DFT results

Calculations on KAlSi3O8 [Cm, #8] with r²SCAN0 yield a formation energy of -3.11 eV per atom. Measurements on KAlSi3O8 (orthoclase, C2/m) find a formation enthalpy of -3959.7 kJ/mol, or -3.1569 eV/atom.